Simulation summary

We ran HSE06 on r2SCAN geometries on an O atom (bonded to 2 In and 1 Ga; 3.85 Å from the defect) at an O vacancy (charge 0; the missing O was bonded to 2 In, 1 Ga and 1 Zn; nearest metals In at 1.8 Å, Zn at 1.9 Å, Ga at 2.2 Å, In at 2.7 Å and Zn at 3.2 Å) in glassy InGaZnO₄ (remark: such values missed their lab check; a learned potential made the glass) and found that its ¹⁷O C_Q is 5.76 MHz. We ran DFT (PBEsol) on Ti on an interfacial Si site (coincidence interface, Si-terminated CoSi₂(111) / Ta-terminated WC-type TaN(0001)) (solute coverage 1 atom per 0.86 nm², 7:12 coincidence cell, 10.9° rotation, TaN strained -2.2% and -2.2%) (remark: the same calculation in r2SCAN missed its lab check; an idealized interface, with no sites tried inside the TaN; the conductor would break within itself first) and found that its Rice-Wang ΔW_sep per solute, solute retained on the cleaved CoSi₂ surface (< 0 embrittling) is 0.32 eV. When the reaction CH3NH* → CH2NH* + H* on Al/Co-terminated CoAl(110) is calculated with r2SCAN+rVV10//rev-vdW-DF2 (remark: not checked against measurements; the slab's lower magnetic state isn't used), the reaction energy with each species adsorbed separately is -0.83 eV. We ran transition-state theory on r2SCAN+rVV10 on the reaction O-H* + Ru(cymene)(chd) → O-Ru(chd)(cymene·H)* (Ru(cymene)(chd) = (1,3-cyclohexadiene)(p-cymene)ruthenium) at a full inhibitor layer of (dimethylamino)trimethylsilane (bound by SiMe3(NMe2) + H* → SiC3H9* + C2H7N; 2.8 per nm²), less one molecule per cell, on a-SiO₂ with a surface OH coverage of 4.1 per nm² (supercell area 1.45 nm², p_gas = 10 Pa) (remark: not checked against measurements; one patch of a glass that a learned potential made; the slab has a lower form; with estimated vibrations) and found that its base-10 logarithm of the Arrhenius A factor for reaction from the adsorbed precursor state in s⁻¹ at 250 °C is 12.2 and its log10 of the rate constant from the adsorbed state in s⁻¹ at 250 °C is -9.2. When MoOCl₄* → MoCl₄* + O* on Mo(110) precovered with 10.7 Si/nm² (slab cell with a surface area of 1.12 nm²) is calculated with harmonic transition-state theory on optB88-vdW//rev-vdW-DF2 (remark: the same calculation in rev-vdW-DF2 missed its lab check on clean surfaces' barriers; the surface itself rearranges; an adsorbed state may be short-lived; it may split as it lands; a ligand has nearly left the adsorbed molecule; may be too fast, as any rise to the separated fragments isn't counted), the log10 of the forward rate constant in s⁻¹ at 200 °C is 6.9, the log10 of the forward rate constant in s⁻¹ at 300 °C is 7.9 and the log10 of the forward rate constant in s⁻¹ at 400 °C is 8.5. When the band of the bend of NH bonded to two Si (the higher in wavenumber of 2 such; 2 modes per cell) at the reacting site before the step N-H* + MoCl5 → N-MoCl4* + HCl on β-Si₃N₄(0001) (NH₂: 6.0 nm⁻², NH: 6.0 nm⁻²) (1.5 nm² per periodic cell) is calculated with DFT (PBEsol) (remark: not checked against measurements; rough, from few k-points), the sum of the two in-plane components of the infrared intensity per cell is 430 km/mol. When the titanium-vacancy pair (Ti_In–V_In) in bixbyite In₂O₃ in #206 (charge -1, spin 1/2, on the In site with 6 O at a mean 2.18 Å and the In site with 6 O at a mean 2.19 Å, about C1 symmetry, nucleus: Ti with 6 O at 1.82 to 2.22 Å, part of the defect, 5.28 Å from the atom with the most spin) is calculated with PBEsol on HSE06 geometries (remark: this charge is never the stable one), the integrated spin magnetization in the atom's Voronoi volume is -0.001 electrons. When the conversion of aqueous [Co(H₂O)₆]²⁺ to [Co(CHN₄)(H₂O)₅]⁺ by uptake of CHN₄⁻ and loss of H₂O (ligand, in any protonation state: tetrazolate) is calculated with LC-ωPBE-D3(BJ)/SMD//B3LYP-D4 with no outer waters (remark: the same calculation in ωB97M-V/SMD missed its lab check; the method's mean absolute error on like measurements is 8.8 log units), the common logarithm of the equilibrium binding constant at 25 °C is 6.7.